Simulation summary

[a model fitted to full electron-phonon transport (PBEsol, on bands fitted to HSE06's, with spin-orbit coupling)] tetragonal MgHg2CdGe2Si2P8 in P-4, carriers: holes (remark: not converged): peak directionally averaged thermoelectric power factor for holes, predicted by a model fit to full matrix elements = 11 μW/(cm K²)